[DFT (PBEsol)] Sr3Cu2AgZn3 (P-62c, hexagonal): mean atomic volume = 22.2 Å³ per atom
[HISS] Zr5Rh4Cu(110) surface (P4/mmm, tetragonal), 9.3 Å thick film: work function = 3.89 eV
[r2SCAN-L] Au5InSn6 (P-3m1), Sb substituting for Sn (site 3 of 3), 1 in 18: DOS within ~0.4 eV of E_F = 0.418 states/eV per atom
[HSE06 hybrid DFT] Cd2SnO4 (Pbam), (010) surface, 9.9 Å film: avg. NN distance r_NN = 2.091 Å, distance between the top and bottom atomic planes of the slab = 8.555 Å, separation of the closest pair of atoms = 2.021 Å
[DFT (PBEsol)] TiNbN2 (P2/m, monoclinic), neutral V_{Nb} (site 1 of 2), 24-atom host supercell: DOS within ~0.4 eV of E_F = 0.379 states/eV per atom
[DFT (PBEsol)] Ir4PtAl5 (P4/mmm, tetragonal): bulk modulus B = 235 GPa
[GAM] Ge2O3, neutral V_{Ge} (3-fold site) in a sheet, 30-atom host supercell (remark: doubtful): EA = 3.67 eV
[rSCAN] PbSnTe2 (Amm2, orthorhombic), two-dimensional structure, N = 3 layers: calculated direct band gap = 0.495 eV
[HSE06 hybrid DFT] Pt4AuCu (P4/mmm), (110) surface, 9.8 Å film: calculated energy band gap = 0.00 eV
[WC] Li2BF5 (Fddd), Si substituting for B, 1 in 4: net μ_spin per cell = 1 μ_B, maximum spin magnetic moment on a single atom = 0.613 μ_B
[r2SCAN meta-GGA] Ga4SiO8 (C2/m), (110) surface, 8.5 Å film: E_surf = 1.34 J/m²
[optB86b-vdW] Sr2CdO3 (P-3m1), (11-20) surface, 10.6 Å film: EA = 2.41 eV
[DFT (PBEsol)] SrRu2O6 (P63/mcm), (10-11) surface, 8.3 Å film: work function = 4.75 eV
[MS-PBEl] Y2LuScO6 (P-6m2, hexagonal), neutral Y_{i}, 30-atom supercell, referenced to the pure elements (remark: doubtful: it includes the strain energy of another functional's geometry): defect formation enthalpy ΔH_f = 4.07 eV
[HISS] orthorhombic beryllium silicon nitride (Pna21, orthorhombic), Se_{Si}, sublattice concentration 1/8: calculated max. energy gap near E_F = 4.848 eV, calculated energy gap between occupied and unoccupied states = 4.848 eV
[DFT (PBEsol)] BaCdAsF(100) surface (P4/nmm, tetragonal), 13.1 Å thick film: E_surf = 0.67 J/m²
[r2SCAN meta-GGA] Sc4GeC2Bi (P-6m2, hexagonal), neutral V_{Ge}, 32-atom host supercell: DOS within ~0.4 eV of E_F = 0.346 states/eV per atom
[DFT-LDA] SnGe15 (Amm2), neutral Ge vacancy (site 9 of 11), 32-atom cell, Sn-rich (remark: doubtful: it includes the strain energy of another functional's geometry): defect formation enthalpy ΔH_f = 2.55 eV
[r2SCAN+SOC] Nb4VGa3(101) surface (I4/mcm, tetragonal), 6.7 Å thick film: DOS within ~0.2 eV of E_F = 0.764 states/eV per atom
[HSE12] InGeTe (R-3m, rhombohedral), two-dimensional structure, N = 2 layers: calculated energy band gap = 0.60 eV
[DFT (PBEsol)] Al4P2AsSb (P3m1, trigonal), neutral V_{Al} (next to 1 As and 3 Sb), 72-atom host supercell (remark: doubtful): net μ_spin per cell = 0.486 μ_B, maximum spin magnetic moment on a single atom = 0.033 μ_B
[vdW-DF-cx] laurionite-type BaHOCl(010) surface, 9.5 Å thick film (remark: doubtful: it includes the strain energy of another functional's geometry): E_surf = 0.44 J/m²
[HSEsol] MoSn5(100) surface (I4/mcm, tetragonal), 3.6 Å thick film (remark: doubtful: it includes the strain energy of another functional's geometry): E_surf = 1.02 J/m²
[r2SCAN+D3(BJ)+SOC] Pt5In(010) surface (Cmmm, orthorhombic), 11.9 Å thick film (remark: doubtful: it includes the strain energy of another functional's geometry): E_surf = 2.51 J/m²
[PBEsol+DMFT] Fe5CoPt4(110) surface (Pmmm, orthorhombic), 4.3 Å thick film: largest persistent d-electron local moment in the paramagnet = 2.918 μ_B, max. d-shell μ_inst = 3.034 μ_B
[r2SCAN+D3(BJ)-ATM] Hf2ZrS4Te2 (P-3m1, trigonal), neutral Te_{S} (next to 3 Hf), 36-atom supercell, referenced to the pure elements: defect formation enthalpy ΔH_f = 1.51 eV
[r2SCAN meta-GGA] HfTiNi2 (P21/m), (010) surface, 9.9 Å film: avg. NN distance r_NN = 2.458 Å, distance between the top and bottom atomic planes of the slab = 7.895 Å, separation of the closest pair of atoms = 2.382 Å
[r2SCAN meta-GGA] Fe4Ni5(010) surface (Immm, orthorhombic), 17.6 Å thick film (remark: doubtful: a label or description may not fit the structure that was computed): work function = 4.17 eV
[OFR2] A15 V3Au (Pm-3n), As substituting for V, 1 in 24: DOS within ~0.4 eV of E_F = 1.274 states/eV per atom
[PBEsol+U] CsNa2CuO2 (Fmmm, orthorhombic): mean atomic volume = 17.4 Å³ per atom
[PET-OMat-S (machine-learned potential)] InYAl2N4 (P3m1), neutral Y-on-In antisite, under +3% of biaxial strain in the (0001) plane (on the ordered crystal's own axes), 32-atom cell, from the pure elements: defect formation enthalpy ΔH_f = -2.91 eV
[optB88-vdW] Hf6RuGa2 (P-62m, hexagonal): DOS within ~0.4 eV of E_F = 0.975 states/eV per atom